Computed values

When SrMgAu2Si (I-4m2, no. 119) is calculated with r2SCAN, the spectral width of the hyperbolic regime is 0.00 eV and the ⟨ε2^inter⟩ (800–2500 nm) is 24.
When Cs4Rb2Zn2O5 (Cm, no. 8) is calculated with r2SCAN, the me* at 11° from [101] is 0.37 mₑ, the effective electron mass in the b direction is 0.40 mₑ and the me* at 9° from [10−1] is 0.52 mₑ.
We ran HSE06 on Rb3LiNp2Se6 (C2/m, no. 12) and found that its calculated band gap is 2.3 eV.
When TiMnP (P-62m) is calculated with r2SCAN, the formation energy from the elements is -1.0 eV atom⁻¹.
We ran r2SCAN on Ba2SrBiO5 (Cmc2_1, no. 36) and found that its calculated band gap is 0.0 eV.
When Ta7Ir (Pm-3) is calculated with r2SCAN, the L* is 82, the CIELAB a* is 0.00, the yellowness (b*) is -1 and the C*ab is 1.
We ran r2SCAN on CaMg5Ga2 (Immm, no. 71) and found that its imaginary part of the interband dielectric function at 3 eV is 12 and its imaginary part of the interband dielectric function at 5 eV is 2.3.
When Cu9(PO4)8 (P-1, no. 2) is calculated with r2SCAN, the n(Cu 3d) per atom summed over filled states is 9.1, the normalized first moment of the occupied Cu 3d projected density of states about EF is -2.78 eV, the n(P 3p) per atom summed over filled states is 1.0, the normalized first moment of the occupied P 3p projected density of states about EF is -5.78 eV, the n(O 2p) per atom summed over filled states is 5.0 and the normalized first moment of the occupied O 2p projected density of states about EF is -3.73 eV.
When Sr4ZnSi3 (Pmm2, no. 25) is calculated with r2SCAN, the Zn–Si nearest-neighbor distance is 2.51 Å, the NN Si–Si separation is 2.53 Å, the Sr–Zn nearest-neighbor distance is 3.26 Å and the Sr–Si nearest-neighbor distance is 3.27 Å.
We ran r2SCAN+rVV10 shifted to the HSE06 gap on C15H16INO (P-1, no. 2) and found that its refractive index at 44° from [001] at a wavelength of 589 nm is 1.67, its index of refraction at 589 nm along a principal axis tilted 36° from b is 1.99 and its n (λ = 589 nm, E at 30° to a) is 2.96.
We ran r2SCAN on MnCo2 (Cmcm, no. 63) and found that its bulk modulus B0 is 175 GPa.
When NaLiCaBr4 (Imma, no. 74) is calculated with r2SCAN+rVV10, the ⟨q_Bader⟩(Na) is 0.87 e, the ⟨q_Bader⟩(Li) is 0.91 e, the ⟨q_Bader⟩(Ca) is 1.56 e and the ⟨q_Bader⟩(Br) is -0.83 e.